DFT results

Within PBEsol+D3(BJ), Ga₅PAs₂Sb₂ (Imm2) (remark: doubtful: it includes the strain energy of another functional's geometry) is found to have an E_form of -0.16 eV/atom.
Within r2SCAN+SOC, copper niobium germanide (CuNbGe) (I4/mmm) is found to have an E_form of -0.33 eV/atom.
Within PBEsol+D3(BJ), GaSiO₃ (P3̄1m) (remark: doubtful: it includes the strain energy of another functional's geometry) is found to have an E_form of -2.39 eV/atom.
Mg₂Cd₃STe₄ (R3m) was studied in r²SCAN, where its E_form equals -0.82 eV/atom.
Y₆Zn₂AlIn₃ intermetallic (I4mm) was studied in r2SCAN-L (remark: doubtful: it includes the strain energy of another functional's geometry), where its E_form equals -0.47 eV/atom.
Within GGA-PBEsol, MoRh2 (Cmcm) is found to have an E_form of -0.27 eV/atom.
Within r²SCAN, Al₄P₃As (P4̄m2) is found to have an E_form of -0.71 eV/atom.
silver erbium telluride (AgErTe₂) (R3̄m) was studied in MACE-MPA-0 (machine-learned potential), where its E_form equals -0.85 eV/atom.
Within r²SCAN, In₃Ga₃SSe₅ (Cm) (remark: doubtful: it includes the strain energy of another functional's geometry) is found to have an E_form of -0.67 eV/atom.
Within rSCAN, MnGa₂ intermetallic (P4/mmm) (remark: doubtful: it includes the strain energy of another functional's geometry) is found to have an E_form of -0.19 eV/atom.
Within HSE06, Sc₄AgAl₃ intermetallic (Pmmm) is found to have an E_form of -0.45 eV/atom.
Within MACE-MPA-0 (machine-learned potential), CaLaPdCu intermetallic (Amm2) is found to have an E_form of -0.49 eV/atom.
La3Zn2Al (P4/mmm) was studied in SG4, where its E_form equals -0.29 eV/atom.
Within optPBE-vdW, ZrRhPdAg (Pmmm) is found to have an E_form of -0.57 eV/atom.
Within PET-OMat-S (machine-learned potential), Pt₅Li intermetallic (P4/mmm) is found to have an E_form of -0.16 eV/atom.
Cu2NiAl3 (P4/mmm) was studied in r2SCAN+rVV10, where its E_form equals -0.37 eV/atom.
Within MACE-MPA-0+D3(BJ) (machine-learned potential), ZnScGaSeS₂Te (P1) is found to have an E_form of -0.90 eV/atom.
Within LDA, L12 Pt₃In (Pm3̄m) is found to have an E_form of -0.36 eV/atom.
Within GGA-PBEsol, RbNaCdTe2 (I-4m2) is found to have an E_form of -0.76 eV/atom.
Cr4Pd (Fmmm) was studied in PET-OMat-S (machine-learned potential), where its E_form equals 0.13 eV/atom.
cubic Na₂S was studied in GGA-PBEsol, where its E_form equals -1.07 eV/atom. In experiments on Na2S (Fm-3m), the formation enthalpy is -373.2 kJ/mol (298 K).
TiWS2Te2 (P3m1) was studied in rev-vdW-DF2, where its E_form equals -0.69 eV/atom.
Mn2SnSe4 (Cmmm) was studied in TM (remark: doubtful: it includes the strain energy of another functional's geometry), where its E_form equals -0.46 eV/atom.
strontium bismuth oxide (SrBiO₃) (R3) was studied in GGA-PBEsol, where its E_form equals -1.87 eV/atom.